{"compound": "monoclinic Hf3SSe3Te2", "space_group": "Cm", "method": "r2SCAN+D3(BJ)", "mean atomic volume [Å3/atom]": 26.7}
{"compound": "trigonal Pt4TeS3Se4", "space_group": "P3m1", "system": "As atom occupying a Se lattice site (site 2 of 2), substituted fraction x = 1/12", "method": "LAK", "theoretical E_gap (HOMO-LUMO) [eV]": 0.000}
{"compound": "orthorhombic Mn2Fe3Ni7", "space_group": "Fmmm", "system": "Ag atom occupying a Ni lattice site (next to 4 Fe, 4 Mn and 4 Ni), 4.76% Ag doping", "method": "DFT (r2SCAN)", "lattice constant a [angstrom]": 5.232, "length of lattice vector b [angstrom]": 6.835, "cell length c [angstrom]": 15.71, "doped-site bond distance d_avg, averaged over the 12 nearest neighbours [angstrom]": 2.631, "relative variation of the volume per atom [%]": 1.806}
{"compound": "cubic BaPb3", "space_group": "Pm-3m", "method": "LAK", "D(E) averaged from about 0.4 eV below to about 0.4 eV above E_F [states/eV per atom]": 0.431}
{"compound": "orthorhombic Pd4Ni2Ge3", "space_group": "Amm2", "method": "DFT-PBEsol", "remark": "doubtful: the k-mesh, or the interpolation on it, may be too coarse", "D(E) averaged from about 0.4 eV below to about 0.4 eV above E_F [states/eV per atom]": 0.303}
{"compound": "rhombohedral Li2TaNbO6", "space_group": "R3", "system": "neutral Nb-on-Ta antisite defect, 40-atom supercell", "method": "DFT-PBEsol", "average outward displacement of the defect's nearest neighbors [angstrom]": 0.000, "greatest distance moved by any host atom [angstrom]": 0.026}
{"compound": "tetragonal SrSnPb2", "space_group": "P4/mmm", "method": "DFT-PBE", "highest Gamma-point phonon wavenumber of the calculated cell [cm⁻¹]": 124.8}
{"compound": "orthorhombic Ba2TiNbO6", "space_group": "Cmmm", "system": "N atom occupying an O lattice site (next to 2 Ti), substituted fraction x = 1/18", "method": "SevenNet-0 (machine-learned potential)", "ΔE_sub [eV]": 2.98}